Calculated properties

- the reaction WHCp2* → WH(Cp)* + (Cp)* on W(110): rev-vdW-DF2 (remark: this method missed its lab check) forward activation barrier from the adsorbed reactant 0.19 eV
- gas-phase reaction SbH2Me → SbH2 + Me: a collision-limit estimate on r2SCAN-D4//PBE0-D3(BJ) (remark: not checked against measurements) upper bound on log10(k∞/s⁻¹) at 200 °C -6.4, upper bound on log10(k∞/s⁻¹) at 300 °C -2.2, upper bound on log10(k∞/s⁻¹) at 400 °C 0.7
- individual molybdenum atom adsorbed on the (111) surface of rhodium under an equibiaxial compressive strain of 1.5%: PBEsol minimum adatom–Rh distance at the TS of the lowest-barrier hop 2.23 Å, height above the topmost atom of the clean surface at the saddle point of the lowest-barrier hop 1.73 Å, Bader charge at the transition state for the most favourable hop 0.69 e, Hirshfeld spin moment (absolute value) of the diffusing adatom at the top of the lowest hopping barrier 0.00 μB
- amorphous SiO$_{2}$ with a surface OH density of 4.1 nm⁻², adsorbed product of the step O-H* + (O)2Sn(NMe2)2* → (O)3Sn(NMe2)* + HNMe2 (earlier: Sn(NMe2)4 binds at O-H and loses NMe2 as HNMe2, then the grafted group loses NMe2 as HNMe2 to another O-H), coverage 0.69 per nm²: r2SCAN on r2SCAN+rVV10 geometries (remark: one small patch, and a learned potential made the glass; the surface is metastable, as it has a lower form; the product may have lower forms) change in vacuum level on adsorption (after minus before) -0.38 eV
- Σ41 (540)[001] symmetric tilt grain boundary in fcc Al: PBEsol (remark: the same calculation in r2SCAN missed its lab check) interfacial energy of the grain boundary 0.395 J/m^2
- single Mo atom inserted into the a-Si:H network at 10 at.% H, charge +1, Fermi level at mid-gap, mean over cells' lowest sites: r2SCAN+rVV10 on r2SCAN geometries (remark: not checked against measurements; a learned potential made the glass; charge or spin leaves the guest in some cells; the glass settled further in some cells) solution energy relative to bulk Mo 0.57 eV, solution energy relative to an isolated Mo atom -5.42 eV
- Ir(111), with a quarter layer of O in fcc hollows (2×2), C atom (in CF; bonded to F, and to O and Ir of the surface) of reacted CF2 (split into CF (on Ir and O) and F (on Ir)), coverage 0.98 per nm²: RPBE ΔSCF on r2SCAN+rVV10 geometries (remark: not checked against measurements; other products may be lower) C 1s binding energy shift relative to C bonded to 2 F in gas-phase CF$_{2}$, with the work function of the adsorbate-free surface added -5.34 eV
- amorphous organosilicate dielectric (SiCOH) averaging 0.33 methyl groups per silicon atom (simulated as Si$_{30}$C$_{10}$O$_{55}$H$_{30}$), one HF molecule, at one cell's bottleneck, centred 1.83 Å from the nearest atom of the undisturbed glass, closest contact F to H 2.10 Å: transition-state theory on r2SCAN+rVV10 (remark: not checked against measurements; the glass is a bond-switching model; the gas only turns or shifts at the saddle; a lower path may be missing; uncertain by an order of magnitude or more; a real film may be far more permeable) log_10 of the 200 °C dilute-gas permeability through that cell, expressed in mol s⁻¹ m⁻¹ Pa⁻¹ -12.8, log_10 of the 400 °C dilute-gas permeability through that cell, expressed in mol s⁻¹ m⁻¹ Pa⁻¹ -13.0
- gas-phase reaction Ba(iPr-fmd)2 → Ba(iPr-fmd) + iPr-fmd, iPr-fmd: N,N'-diisopropylformamidinato: r2SCAN-D4//PBE0-D3(BJ) (remark: not checked against measurements) DH_298 (bond dissociation enthalpy) 383.2 kJ/mol
- cleavage of the Si–Ge bond by aqueous F⁻ in the SiH(GeH$_{3}$)F-GeH$_{3}$ cluster model of SiGe, 3 further explicit waters, etchant at 1 mol/L, associative path: B3LYP-D4/C-PCM (remark: this method missed its lab check; ωB97M-V's barriers for Ge and SiGe are far above those from measured etch rates) ΔG(lower → upper point) at T = 25 °C using the barrier-determining pair from ωB97M-V 65.5 kJ/mol
- clean Cr$_{2}$O$_{3}$(01$\bar{1}$2), reaction Cr(acac)* + Hacac(g) → Cr(acac)2* + H* (on O) at a top Cr atom (originally bonded to 5 O), 1.32 nm² cell: RPBE//r2SCAN+rVV10 (remark: not checked against measurements; a state may be metastable; crowded by its periodic images) ΔE$_{uptake}$ of the ligand 0.07 eV
- Mo in Im$\bar{3}$m, step edge parallel to [0$\bar{1}$1] (vicinal tilt toward (100)) between (211) terraces, unreconstructed, one layer high, from the vicinal (833) surface with terraces 9.9 Å wide, for the Mo atom with 10 neighbours within 3.25 Å: PBEsol outward relaxation perpendicular to the vicinal surface relative to the bulk-terminated position -0.12 Å, average change from bulk in the lengths of bonds to neighboring atoms -1.3 %, centre of the occupied d band (ε$_{d}$ − E$_{F}$) -2.14 eV